DFT results

InSnSb [P63mc] was studied in PBEsol, where its volume equals 28.8 A^3/atom.
Within PBEsol, an As_Sn center in La1 Ni2 Sc1 Sn2 [P-3m1] (25% As doping) is found to have an electronic density of states near the Fermi level (within about 0.4 eV) of 0.607 states/eV per atom.
Within HISS, a (101)-oriented Hf4 In5 Mg1 surface [P4/mmm] (t_film = 9.2 Å) is found to have an E_vac − EF of 3.81 eV.
Within rMS-RPBEl, a neutral Auᵢ center in Au1 Mg4 Sn1 [R-3m] (supercell of 24 atoms) is found to have an electronic density of states near the Fermi level (within about 0.4 eV) of 0.348 states/eV per atom.
Within rMS-RPBEl, a (100)-oriented Al1 Ga3 La1 surface [I4mm] (t_film = 11.2 Å) is found to have an E_vac − EF of 3.65 eV.
A Ga_Al center (6-fold site) in Al3 Pt2 [P-3m1] (site fraction 1/27) was studied in BLYP, where its electronic density of states near the Fermi level (within about 0.4 eV) equals 0.190 states/eV per atom.
Within HISS, Co1 Fe1 Ni1 Ru1 [Fmmm] is found to have an electronic density of states near the Fermi level (within about 0.4 eV) of 0.316 states/eV per atom, an electron spin polarization in an energy window around EF of -22.69 % and a largest atomic spin magnetic moment of 3.276 μB.
Within r2SCAN, Mg2 Rh1 Zr1 [I4/mmm] is found to have an electronic density of states near the Fermi level (within about 0.2 eV) of 0.493 states/eV per atom.
Within PBEsol, a Sn_Ga center (next to 4 N) in Al1 Ga2 N2 P1 [P3m1] (site fraction 1/8) is found to have a lattice parameter a of 3.404 Å, a c lattice constant of 8.499 Å, an average bond length at the dopant site (4 nearest neighbors) of 2.155 Å and a change in average atomic volume of 3.413 %.
Within HSE06, a (11-20)-oriented Cs1 S2 Sc1 surface [R3m] (t_film = 5.7 Å) is found to have a calculated band gap of 2.70 eV.
A Pb_Ga center in rhombohedral perovskite lanthanum gallate (site fraction 1/8) was studied in r2SCAN, where its total magnetic moment per cell equals 1 μB and its largest atomic spin magnetic moment equals 0.209 μB.
Within HSE06, a (110)-oriented Pd1 Ti5 surface [P4/mmm] (t_film = 8.2 Å) (remark: doubtful: it includes the strain energy of another functional's geometry) is found to have a γ_surf of 1.77 J m-2.
C3 Ge5 [I-42m] was studied in r2SCAN, where its incompressibility equals 140 GPa.
Within MACE-MPA-0 (machine-learned potential), a (100)-oriented theta-alumina surface (t_film = 22.9 Å) is found to have a γ_surf of 0.63 J m-2. Experimentally, Al2O3 (phase not stated) has a mean surface energy of 0.905 J/m² (polycrystal).
a (110)-oriented C1 Hf1 N3 Zr3 surface [P4mm] (t_film = 9.1 Å) was studied in PBEsol, where its E_vac − EF equals 2.49 eV.
Within SCAN+rVV10, the (010) surface of SrCa2Te3 [Immm] (12.8 Å film) is found to have an E_vac − E_VBM of 4.85 eV.
As2 Be2 Li1 Na1 [P-3m1] was studied in PET-OMAD-S+D3(BJ) (machine-learned potential), where its incompressibility equals 52 GPa.
Within r2SCAN, a Lu_Gd center in Cu1 Gd2 Rb1 S4 [Cmcm] (25% Lu doping) is found to have a total magnetic moment per cell of 21 μB and a largest atomic spin magnetic moment of 6.989 μB.
Within HSE06, a neutral Al vacancy (site 1 of 2) in MgLa12Al3 [P4/mmm] (32-atom cell, from the pure elements) (remark: doubtful: it includes the strain energy of another functional's geometry) is found to have a ΔEf of 2.77 eV.
Within PBEsol, a (100)-oriented Ca1 Ge1 Pt1 Si2 surface [I4mm] (t_film = 10.7 Å) is found to have an electronic density of states near the Fermi level (within about 0.2 eV) of 0.354 states/eV per atom.
Within HSE06, Nb1 Ru5 Ti4 [P4/mmm] is found to have an electronic density of states near the Fermi level (within about 0.2 eV) of 0.263 states/eV per atom.
An atomically thin sheet of S4 Sb6 Te5 [Cm] (1-layer slab) was studied in rVV10, where its electron band mass equals 0.13 m0.
Within LDA, a neutral Se_Pt center (next to 6 S) in Pt2 S5 Se3 Sn2 [P3m1] (supercell of 36 atoms) is found to have a calculated E_LUMO − E_HOMO of 0.128 eV.
Within HSE06, Ba1 O6 Sc1 Sr1 Ti1 [F-43m] is found to have a volume of 13.2 A^3/atom.